r2SCAN+rVV10 run on Cs3BiSe3 [P213] finished: shear modulus of elasticity = 6 GPa, elastic modulus = 15 GPa
HSE06 run on Ca15Mg6Sb4As2S12 [P3] finished: theoretical Eg^dir = 1.55 eV, theoretical band gap with SOC = 1.38 eV
r2SCAN+rVV10 run on Rb3Al2AsSe3(101) [Pnma] finished: IE (semilocal DFT) = 3.11 eV, semilocal EA = 0.91 eV
HSE06 run on diantimony trioxide (Sb2O3) [Pnma] finished: theoretical band-gap energy = 4.13 eV; vs lab value: Sb2O3 (phase not stated): band gap = 4.2 eV